Compound & Symmetry & Case & Theory & Energy to give off solid S [eV per S atom] & Mass that the first step gives off as S [%] \\
\hline
rhombohedral Sc2Ca3S5 & R-3m & species: S & r²SCAN+rVV10 & 4.33 & 17.3 \\